| Compound | Symmetry | Case | Method | Remark | Result |
|---|---|---|---|---|---|
| ZnGaInO4 | P2/m, #10 | substitutional Mg on the Zn site complexed with the F interstitial (Mg_{Zn}–F_{i}), Ga and Zn ordered in rows, charge 0, spin 1/2, about C1 symmetry, nucleus: Ga with 4 O at 1.81 to 1.86 Å, 1.81 Å from the atom with the most spin | r²SCAN on HSE06 geometries | a lower, rearranged state exists | e²qQ/h for ⁶⁹Ga -11.6 MHz; net spin within the atom's Voronoi cell -0.008 electrons |
| OH-terminated amorphous SiO2 (4.1 OH/nm²) | - | reaction O-H* + O-Zr(NMe2)3* → (O)2Zr(NMe2)2* + HNMe2 (later ligand exchange; following O-H* + Zr(NMe2)4 → O-Zr(NMe2)3* + HNMe2; the grafted Zr is bonded to one O of the surface), 1.45 nm² simulation cell | RPBE//r²SCAN+rVV10 | r2SCAN+rVV10 missed its lab check on barriers; may be largely strain; one patch of a glass that a learned potential made | activation barrier 0.31 eV |